compound; space group; theory; formation energy referenced to the Ima2 phases of SiPBr and GePBr [meV/atom]
SiGe3P4Br4; C2; rev-vdW-DF2; -14.07